Simulation summary

Q: What does r²SCAN-D4//ωB97X-D3(BJ) give for the gas-phase oxygen atom transfer (OAT) reaction of RhCl₃ with N₂O forming RhOCl₃ and N₂ (remark: the same calculation in ωB97M-V missed its lab check on activation energies; a ground state's spin is unsure)?
A: The singlet TS enthalpy relative to isolated reactants (T = 298 K) is 59.3 kJ/mol.

Task: estimate the rev-vdW-DF2 result for the reaction Ni(CH3CH(CH2)NCHCHNCH(CH3)CH3)(iPr-dad)* → Ni(iPr-dad)* + CH3CH(CH2)NCHCHNCH(CH3)CH3* on Ni-terminated δ-Ni2Si(100) (axes b < a < c) (iPr-dad: 1,4-diisopropyl-1,4-diazabutadiene) (remark: the barrier may be too low, as DFT didn't follow the whole path).
Answer: TS Ni···N distance (bond cleavage) 3.01 Å, ν_imag of the transition state (magnitude, slab frozen) 39 cm⁻¹, net Bader charge of the adsorbate at the transition state -0.76 e and E_ZPE(TS) − E_ZPE(IS) -0.02 eV

Q: What does r²SCAN+rVV10 give for layered h-Al₀.₆₇Sc₀.₃₃N (constrained flat) with 18.8 cat.% Mg and charge-compensating nitrogen vacancies (6.25% of N sites) (stress-free, Al₂₃Sc₁₆Mg₉N₄₅ SQS supercell, one configuration) (remark: not checked against measurements)?
A: The cell parameter a is 3.511 Å and the lattice parameter c is 4.283 Å.

Task: estimate the r²SCAN result for an O atom (neighbours Ga at 1.84 Å (which has 4 O), In at 2.20 Å (6 O), In at 2.32 Å (6 O), In at 2.40 Å (5 O)) in amorphous In-Ga-Zn oxide (In:Ga:Zn = 2:2:1) (defect-free, quenched sample 3) (remark: not checked against measurements; a learned potential made the glass).
Answer: ΔE_B(O 1s, initial state) with respect to the pristine-film O average 0.23 eV